DFT results

Formula & Space group & Method & Result \\
\hline
AgCrS$_4$Ti & P2/m & r²SCAN & 46 component of the elastic stiffness tensor in Voigt notation 4.3 GPa \\
In$_4$Ir$_2$Y$_5$ & Pbam & r²SCAN & 11 component of the elastic stiffness tensor in Voigt notation 121 GPa; 12 component of the elastic stiffness tensor in Voigt notation 44.6 GPa; 13 component of the elastic stiffness tensor in Voigt notation 61.7 GPa; 22 component of the elastic stiffness tensor in Voigt notation 139 GPa; 23 component of the elastic stiffness tensor in Voigt notation 54.0 GPa; 33 component of the elastic stiffness tensor in Voigt notation 111 GPa \\
CaCu$_2$Si$_2$Y & P$\bar{3}$m1 & r²SCAN & 11 component of the elastic stiffness tensor in Voigt notation 177 GPa; 12 component of the elastic stiffness tensor in Voigt notation 67.6 GPa; 13 component of the elastic stiffness tensor in Voigt notation 45.3 GPa; 33 component of the elastic stiffness tensor in Voigt notation 106 GPa; 44 component of the elastic stiffness tensor in Voigt notation 49.9 GPa; 14 component of the elastic stiffness tensor in Voigt notation -0.4 GPa \\
C$_8$H$_4$N$_8$Tl$_2$ & C2/c & r2SCAN+rVV10 & 11 component of the elastic stiffness tensor in Voigt notation 23.5 GPa; 12 component of the elastic stiffness tensor in Voigt notation 15.2 GPa; 13 component of the elastic stiffness tensor in Voigt notation 28.3 GPa; 22 component of the elastic stiffness tensor in Voigt notation 22.8 GPa; 23 component of the elastic stiffness tensor in Voigt notation 20.9 GPa; 33 component of the elastic stiffness tensor in Voigt notation 53.4 GPa \\
Y2BC & C2/m & r2SCAN+rVV10 & 11 component of the elastic stiffness tensor in Voigt notation 79.9 GPa; 12 component of the elastic stiffness tensor in Voigt notation 31.6 GPa; 13 component of the elastic stiffness tensor in Voigt notation 31.3 GPa; 22 component of the elastic stiffness tensor in Voigt notation 156 GPa; 23 component of the elastic stiffness tensor in Voigt notation 20.7 GPa; 33 component of the elastic stiffness tensor in Voigt notation 237 GPa \\
AlP$_2$RbS$_7$ & C2 & r2SCAN+rVV10 & 11 component of the elastic stiffness tensor in Voigt notation 90.4 GPa; 12 component of the elastic stiffness tensor in Voigt notation 18.4 GPa; 13 component of the elastic stiffness tensor in Voigt notation 10.2 GPa; 22 component of the elastic stiffness tensor in Voigt notation 62.4 GPa; 23 component of the elastic stiffness tensor in Voigt notation 7.9 GPa; 33 component of the elastic stiffness tensor in Voigt notation 28.7 GPa \\
Hf2N2Se & P-3m1 & r²SCAN & 11 component of the elastic stiffness tensor in Voigt notation 291 GPa; 12 component of the elastic stiffness tensor in Voigt notation 139 GPa; 13 component of the elastic stiffness tensor in Voigt notation 94.0 GPa; 33 component of the elastic stiffness tensor in Voigt notation 281 GPa; 44 component of the elastic stiffness tensor in Voigt notation 98.6 GPa; 14 component of the elastic stiffness tensor in Voigt notation 18.2 GPa \\
AsLa$_4$Te$_3$ & Cmmm & r2SCAN+rVV10 & 44 component of the elastic stiffness tensor in Voigt notation 18.1 GPa; 55 component of the elastic stiffness tensor in Voigt notation 69.5 GPa; 66 component of the elastic stiffness tensor in Voigt notation 18.0 GPa \\
Ba$_2$Cr$_2$O$_{13}$Ti$_4$ & C2/m & r2SCAN+U & 44 component of the elastic stiffness tensor in Voigt notation 86.5 GPa; 55 component of the elastic stiffness tensor in Voigt notation 58.0 GPa; 66 component of the elastic stiffness tensor in Voigt notation 83.7 GPa; 15 component of the elastic stiffness tensor in Voigt notation 1.9 GPa; 25 component of the elastic stiffness tensor in Voigt notation 8.3 GPa; 35 component of the elastic stiffness tensor in Voigt notation 10.5 GPa \\
N$_2$Se$_2$Te & C2/m & r2SCAN+rVV10 & 44 component of the elastic stiffness tensor in Voigt notation 4.7 GPa; 55 component of the elastic stiffness tensor in Voigt notation 1.5 GPa; 66 component of the elastic stiffness tensor in Voigt notation 20.1 GPa; 15 component of the elastic stiffness tensor in Voigt notation 1.0 GPa; 25 component of the elastic stiffness tensor in Voigt notation -1.2 GPa; 35 component of the elastic stiffness tensor in Voigt notation 0.8 GPa \\
AgBPd$_2$ & R$\bar{3}$m & r²SCAN & 11 component of the elastic stiffness tensor in Voigt notation 177 GPa; 12 component of the elastic stiffness tensor in Voigt notation 80.8 GPa; 13 component of the elastic stiffness tensor in Voigt notation 127 GPa; 33 component of the elastic stiffness tensor in Voigt notation 190 GPa; 44 component of the elastic stiffness tensor in Voigt notation 50.1 GPa; 14 component of the elastic stiffness tensor in Voigt notation 24.3 GPa \\
Fe$_2$Ni & Pnma & r²SCAN & 11 component of the elastic stiffness tensor in Voigt notation 269 GPa; 12 component of the elastic stiffness tensor in Voigt notation 183 GPa; 13 component of the elastic stiffness tensor in Voigt notation 95.4 GPa; 22 component of the elastic stiffness tensor in Voigt notation 194 GPa; 23 component of the elastic stiffness tensor in Voigt notation 184 GPa; 33 component of the elastic stiffness tensor in Voigt notation 275 GPa \\